DFT results

Calculations on the TiSi2(131) surface step SiHI(ad) → SiI(ad) + H(ad) (Strukturbericht C54, Si/Ti-terminated, cell edges a < b < c) with harmonic transition-state theory on rev-vdW-DF2 (remark: this method missed its lab check on barriers) yield a log10 k_fwd (s⁻¹) at 200 °C of 6.4, a log10 k_fwd (s⁻¹) at 300 °C of 7.7 and a log10 k_fwd (s⁻¹) at 400 °C of 8.6.
With DD-r2SCAN, we obtain for C on Si's site next to P on Si's site in β-Si3N4 [P63/m] (in its lowest form at each charge) (remark: not checked against measurements) a defect relaxation volume in charge state -1 at EF = E_VBM of -5.4 Å³, a relaxation volume for q = -1, EF at the CBM of -7.6 Å³, a linear strain dependence of the formation energy under in-plane biaxial tension on (001), defect charge -1, Fermi level pinned at the valence band edge of 220 meV/%, a dE_f/dε for uniaxial stress ∥ [100] (ε > 0 in tension, q = -1, EF = E_VBM, min. over orientations) of 50 meV/% and a maximum strain derivative of the defect formation energy over orientations, uniaxial tension along [100], charge state -1, Fermi level at the VBM of 90 meV/%.
With CCSD(T)//ωB97X-D3(BJ), we obtain for gas-phase CH2⁺ formation via e⁻ + C2H3Cl → CHCl + CH2⁺ + 2e⁻ (parent molecule: chloroethylene) (remark: a ground state's spin is unsure; spin-contaminated) a 0 K thermochemical threshold energy of 17.37 eV.
Calculations on the reaction SiH4* + Cl* → SiH3* + HCl* on Co/Si-terminated CoSi(100) with rev-vdW-DF2 (remark: not checked against measurements) yield a surface reaction energy ΔE, each adsorbate in its own cell of 0.57 eV.